We ran LDA on CaZrPt₂Al (space group I4̄m2) and found that its DOS within ~0.2 eV of EF is 0.798 states/eV per atom.
We ran OFR2 on Mg3Pd2AuGa3 (space group P-62m) and found that its DOS within ~0.2 eV of EF is 0.344 states/eV per atom.
When WIr2Si2 (space group P-3m1) is calculated with LDA, the DOS within ~0.2 eV of EF is 0.717 states/eV per atom.
We ran GFN1-xTB (tight binding) on PbSi₇ (space group P3m1) and found that its DOS within ~0.2 eV of EF is 0.290 states/eV per atom.
When MoRhCu₂ (space group P4/mmm) (on the lattice of TiRhCu2) is calculated with HSE, the DOS within ~0.2 eV of EF is 0.841 states/eV per atom and the average vF is 3.754 10⁵ m/s.
We ran HSE on ScPd₂Ga (space group P6₃/mmc) and found that its DOS within ~0.2 eV of EF is 0.571 states/eV per atom.
We ran LDA on Zr₂AgAl (space group Pmmm) and found that its DOS within ~0.2 eV of EF is 0.863 states/eV per atom and its average vF is 4.032 10⁵ m/s.
We ran r²SCAN on Ge₂N₂O (space group I4/mmm) and found that its DOS within ~0.2 eV of EF is 0.090 states/eV per atom.